Calculated properties

At the PET-MAD-S 1.6 (machine-learned potential) level, gallium vanadate (I-4) (under 6 GPa) (remark: without LO-TO splitting) shows an ω_max(Γ) of 908 cm⁻¹.